Computed values

Ir growth on Ir(111) by thermal ALD with Ir(C2H4)2Cp–CH3CH2I–H2 cycles, doses: 10 Pa for 2 s then 100 Pa for 10 s then 100 Pa for 10 s, with 5 s purges / a mean-field microkinetic model on r²SCAN+rVV10//rev-vdW-DF2 (worse than guessing on published processes) (remark: this model missed its lab check; the model has no sink for the precursor's carbon, so any that stays limits growth; no sign that the precursor is stable) / maximum ALD window temperature in a 50–400 °C scan 400 °C
thermal ALD of Rh on the Rh(111) surface from alternating pulses of [RhCl(CO)2]2 and HCOOH, doses: 10 Pa for 2 s then 100 Pa for 10 s, with 5 s purges / a mean-field microkinetic model on optB88-vdW//rev-vdW-DF2 (worse than guessing on published processes) (remark: this model missed its lab check; the model has no sink for the precursor's carbon, so any that stays limits growth; no sign that the precursor is stable) / maximum ALD window temperature in a 50–400 °C scan 275 °C